a free-standing (111) film of 2 cation layers cut from cubic (Fm-3m) HfO2, bare; r2SCAN+rVV10 (remark: not checked against measurements); avg. bond length of surface O (CN = 3) 2.20 Å; average Bader charge of surface O_3c -1.35 e; avg. bond length of surface O (CN = 4) 2.16 Å; average Bader charge of surface O_4c -1.33 e